revM11 run on alpha-strontium aluminate, biaxially strained by -1% in the (010) plane finished: strong-absorption onset (α = 10 μm⁻¹) = 12.47 eV, optical reflectivity at a wavelength of 589 nm = 3.568 %, refractive index at 589 nm = 1.466, imaginary part of the refractive index at 589 nm = 0.000, refractive index at 193 nm = 1.512, imaginary part of the refractive index at 193 nm = 0.000 [experimental value: unstrained SrAl2O4 (P21): refractive index 1.663 (at 589 nm, greatest principal value)]
MVS run on orthorhombic STO (Imma) finished: strong-absorption onset (α = 10 μm⁻¹) = 3.086 eV, optical reflectivity at a wavelength of 589 nm = 18.39 %, refractive index at 589 nm = 2.501, imaginary part of the refractive index at 589 nm = 0.000, refractive index at 193 nm = 1.616, imaginary part of the refractive index at 193 nm = 0.832 [experimental value: SrTiO3 (Pm-3m): refractive index 2.3977 (at 610 nm)]
MGGAC run on stibnite Sb2S3 (Pnma) finished: strong-absorption onset (α = 10 μm⁻¹) = 2.092 eV, optical reflectivity at a wavelength of 589 nm = 40.19 %, refractive index at 589 nm = 4.403, imaginary part of the refractive index at 589 nm = 0.503, refractive index at 193 nm = 1.225, imaginary part of the refractive index at 193 nm = 2.033 [experimental value: refractive index 3.308 (at 1550 nm, crystalline state, ellipsometry)]
HSE06 run on Mg3S2Se (P63mc), at 2 GPa finished: strong-absorption onset (α = 10 μm⁻¹) = 5.463 eV, optical reflectivity at a wavelength of 589 nm = 12.19 %, refractive index at 589 nm = 2.073, imaginary part of the refractive index at 589 nm = 0.000, refractive index at 193 nm = 3.069, imaginary part of the refractive index at 193 nm = 1.102
HSE06 run on LaSiO (R-3m) finished: strong-absorption onset (α = 10 μm⁻¹) = 1.835 eV, optical reflectivity at a wavelength of 589 nm = 33.14 %, refractive index at 589 nm = 3.628, imaginary part of the refractive index at 589 nm = 0.536, refractive index at 193 nm = 1.893, imaginary part of the refractive index at 193 nm = 1.588
PBEsol run on monoclinic ZnPbMg2Te4 (Pm), uniaxial [100] strain of +1.5% finished: strong-absorption onset (α = 10 μm⁻¹) = 1.879 eV, optical reflectivity at a wavelength of 589 nm = 37.90 %, refractive index at 589 nm = 4.011, imaginary part of the refractive index at 589 nm = 0.851, refractive index at 193 nm = 1.155, imaginary part of the refractive index at 193 nm = 2.160
r²SCAN run on orthorhombic TlSnAgS3 (Cmcm), biaxially strained by -0.8% in the (001) plane finished: strong-absorption onset (α = 10 μm⁻¹) = 1.833 eV, optical reflectivity at a wavelength of 589 nm = 37.03 %, refractive index at 589 nm = 3.996, refractive index at 193 nm = 1.507, imaginary part of the refractive index at 193 nm = 1.791
TASK run on hexagonal ZnCdMgSe3 (P63mc) finished: strong-absorption onset (α = 10 μm⁻¹) = 3.910 eV, optical reflectivity at a wavelength of 589 nm = 14.52 %, refractive index at 589 nm = 2.231, imaginary part of the refractive index at 589 nm = 0.000, refractive index at 193 nm = 2.255, imaginary part of the refractive index at 193 nm = 1.225
mBEEF run on PbBPO5 (P3121) finished: strong-absorption onset (α = 10 μm⁻¹) = 5.554 eV, optical reflectivity at a wavelength of 589 nm = 9.189 %, refractive index at 589 nm = 1.870, imaginary part of the refractive index at 589 nm = 0.000, refractive index at 193 nm = 2.360, imaginary part of the refractive index at 193 nm = 0.527
r²SCAN run on 2H-YCuO2 (P63/mmc) finished: strong-absorption onset (α = 10 μm⁻¹) = 3.142 eV, optical reflectivity at a wavelength of 589 nm = 15.77 %, refractive index at 589 nm = 2.317, imaginary part of the refractive index at 589 nm = 0.000, refractive index at 193 nm = 2.076
HSE06 run on In3AuO6 (P-1), at 2 GPa finished: strong-absorption onset (α = 10 μm⁻¹) = 3.679 eV, optical reflectivity at a wavelength of 589 nm = 15.45 %, refractive index at 589 nm = 2.295, imaginary part of the refractive index at 589 nm = 0.000, refractive index at 193 nm = 1.786, imaginary part of the refractive index at 193 nm = 0.824
r²SCAN run on monoclinic SnZnAg2STe3 (Cm), biaxially strained by +1% in the (001) plane (remark: doubtful: so small a gap may close between the k-points) finished: strong-absorption onset (α = 10 μm⁻¹) = 1.419 eV, optical reflectivity at a wavelength of 589 nm = 25.95 %, refractive index at 589 nm = 2.896, imaginary part of the refractive index at 589 nm = 0.681, refractive index at 193 nm = 1.648, imaginary part of the refractive index at 193 nm = 1.997
r²SCAN run on tetragonal TiAlAuSe4 (I-4), cell parameters taken from AgAlTiSe4 finished: strong-absorption onset (α = 10 μm⁻¹) = 1.548 eV, optical reflectivity at a wavelength of 589 nm = 39.38 %, refractive index at 589 nm = 3.661, imaginary part of the refractive index at 589 nm = 1.560, refractive index at 193 nm = 1.844, imaginary part of the refractive index at 193 nm = 1.398
PBEsol run on trigonal Sr2SH2 (P-3m1), shear strain of +2.25% between the [1-100] and [0001] directions finished: strong-absorption onset (α = 10 μm⁻¹) = 3.091 eV, optical reflectivity at a wavelength of 589 nm = 15.51 %, refractive index at 589 nm = 2.300, imaginary part of the refractive index at 589 nm = 0.000, refractive index at 193 nm = 2.103, imaginary part of the refractive index at 193 nm = 1.447
SOGGA11-X run on trigonal GaIn6ScN8 (P3m1) finished: strong-absorption onset (α = 10 μm⁻¹) = 3.264 eV, optical reflectivity at a wavelength of 589 nm = 15.87 %, refractive index at 589 nm = 2.324, imaginary part of the refractive index at 589 nm = 0.000, refractive index at 193 nm = 2.716, imaginary part of the refractive index at 193 nm = 0.594
HSE06 run on orthorhombic AlGa2InSb4 (Fmm2) finished: strong-absorption onset (α = 10 μm⁻¹) = 1.951 eV, optical reflectivity at a wavelength of 589 nm = 41.98 %, refractive index at 589 nm = 4.504, imaginary part of the refractive index at 589 nm = 0.869, refractive index at 193 nm = 0.941, imaginary part of the refractive index at 193 nm = 2.562
HSE06 run on rhombohedral Sn2RbAgO3 (R-3m) finished: strong-absorption onset (α = 10 μm⁻¹) = 2.693 eV, optical reflectivity at a wavelength of 589 nm = 19.49 %, refractive index at 589 nm = 2.561, imaginary part of the refractive index at 589 nm = 0.207, refractive index at 193 nm = 1.359, imaginary part of the refractive index at 193 nm = 0.780
HSE06+D3(BJ) run on monoclinic gold trichloride (P21/c), biaxially strained by +1.5% in the (001) plane finished: strong-absorption onset (α = 10 μm⁻¹) = 2.825 eV, optical reflectivity at a wavelength of 589 nm = 16.36 %, refractive index at 589 nm = 2.358, imaginary part of the refractive index at 589 nm = 0.000, refractive index at 193 nm = 0.920, imaginary part of the refractive index at 193 nm = 0.196
rev-vdW-DF2 run on tetragonal sodium hydrogen selenide (P4/nmm) finished: strong-absorption onset (α = 10 μm⁻¹) = 4.280 eV, optical reflectivity at a wavelength of 589 nm = 13.03 %, refractive index at 589 nm = 2.130, imaginary part of the refractive index at 589 nm = 0.001, refractive index at 193 nm = 1.863
DSH run on monoclinic Li8Se3SO16 (P2) finished: strong-absorption onset (α = 10 μm⁻¹) = 9.361 eV, optical reflectivity at a wavelength of 589 nm = 4.329 %, refractive index at 589 nm = 1.526, imaginary part of the refractive index at 589 nm = 0.000, refractive index at 193 nm = 1.614, imaginary part of the refractive index at 193 nm = 0.000
r²SCAN run on monoclinic ZnMg3S3Te (Pm) finished: strong-absorption onset (α = 10 μm⁻¹) = 3.909 eV, optical reflectivity at a wavelength of 589 nm = 15.84 %, refractive index at 589 nm = 2.322, imaginary part of the refractive index at 589 nm = 0.000, refractive index at 193 nm = 2.523, imaginary part of the refractive index at 193 nm = 1.733
SCAN+rVV10 run on triclinic Ga2ZnS2TeSe (P1), uniaxial [001] strain of +1.6% finished: strong-absorption onset (α = 10 μm⁻¹) = 2.687 eV, optical reflectivity at a wavelength of 589 nm = 26.17 %, refractive index at 589 nm = 3.090, imaginary part of the refractive index at 589 nm = 0.119, refractive index at 193 nm = 2.105, imaginary part of the refractive index at 193 nm = 2.138
r²SCAN run on CoAsS (Pmn21) finished: strong-absorption onset (α = 10 μm⁻¹) = 1.430 eV, optical reflectivity at a wavelength of 589 nm = 47.44 %, refractive index at 589 nm = 4.868, imaginary part of the refractive index at 589 nm = 1.617, refractive index at 193 nm = 1.320, imaginary part of the refractive index at 193 nm = 2.091
M08-SO run on trigonal FeNaO6I (P312), at 5 GPa finished: strong-absorption onset (α = 10 μm⁻¹) = 6.229 eV, optical reflectivity at a wavelength of 589 nm = 8.684 %, refractive index at 589 nm = 1.836, imaginary part of the refractive index at 589 nm = 0.000, refractive index at 193 nm = 2.247, imaginary part of the refractive index at 193 nm = 0.397
PBEsol run on wurtz-stannite CdCu2SiS4, at 7.5 GPa finished: strong-absorption onset (α = 10 μm⁻¹) = 2.865 eV, optical reflectivity at a wavelength of 589 nm = 27.33 %, refractive index at 589 nm = 3.188, imaginary part of the refractive index at 589 nm = 0.096, refractive index at 193 nm = 2.176, imaginary part of the refractive index at 193 nm = 1.762
revPBE0 run on monoclinic NiN4H6O4 (C2/m), at 4 GPa finished: strong-absorption onset (α = 10 μm⁻¹) = 4.893 eV, optical reflectivity at a wavelength of 589 nm = 9.078 %, refractive index at 589 nm = 1.863, imaginary part of the refractive index at 589 nm = 0.000, refractive index at 193 nm = 2.000, imaginary part of the refractive index at 193 nm = 0.996
r²SCAN+D4 run on tetragonal PICl6 (P-421m), at 8 GPa finished: strong-absorption onset (α = 10 μm⁻¹) = 3.307 eV, optical reflectivity at a wavelength of 589 nm = 15.94 %, refractive index at 589 nm = 2.329, imaginary part of the refractive index at 589 nm = 0.000, refractive index at 193 nm = 1.583, imaginary part of the refractive index at 193 nm = 0.652
r²SCAN run on K2NiF4-type calcium orthogermanate (I4/mmm), under biaxial strain of +1.5% in the (100) plane, other dimensions fixed finished: strong-absorption onset (α = 10 μm⁻¹) = 5.043 eV, optical reflectivity at a wavelength of 589 nm = 10.40 %, refractive index at 589 nm = 1.952, imaginary part of the refractive index at 589 nm = 0.000, refractive index at 193 nm = 2.569, imaginary part of the refractive index at 193 nm = 0.467
rev-vdW-DF2 run on hexagonal molybdenum diselenide (P-6m2), at 0.5 GPa finished: strong-absorption onset (α = 10 μm⁻¹) = 1.706 eV, optical reflectivity at a wavelength of 589 nm = 46.70 %, refractive index at 589 nm = 4.922, imaginary part of the refractive index at 589 nm = 1.367, refractive index at 193 nm = 1.130, imaginary part of the refractive index at 193 nm = 1.841 [experimental value: MoSe2 (2H, P63/mmc) at ambient pressure: refractive index 3.26 (at 400 nm, Kramers-Kronig reflectivity)]
SCAN run on LiAlSe2 (Aem2) finished: strong-absorption onset (α = 10 μm⁻¹) = 4.053 eV, optical reflectivity at a wavelength of 589 nm = 16.52 %, refractive index at 589 nm = 2.369, imaginary part of the refractive index at 589 nm = 0.001, refractive index at 193 nm = 2.425, imaginary part of the refractive index at 193 nm = 1.812
r²SCAN50 run on tetragonal Mo2CaBaO8 (I-4) finished: strong-absorption onset (α = 10 μm⁻¹) = 8.655 eV, optical reflectivity at a wavelength of 589 nm = 8.261 %, refractive index at 589 nm = 1.807, imaginary part of the refractive index at 589 nm = 0.000, refractive index at 193 nm = 2.019, imaginary part of the refractive index at 193 nm = 0.000
v2-sregTM run on Al4CO4 (Cmc21), +0.5% uniaxial strain along [100] finished: strong-absorption onset (α = 10 μm⁻¹) = 5.206 eV, optical reflectivity at a wavelength of 589 nm = 9.336 %, refractive index at 589 nm = 1.880, imaginary part of the refractive index at 589 nm = 0.000, refractive index at 193 nm = 2.410, imaginary part of the refractive index at 193 nm = 0.785 [experimental value: unstrained Al4CO4 (orthorhombic): refractive index 1.985 (at 589 nm, least principal value)]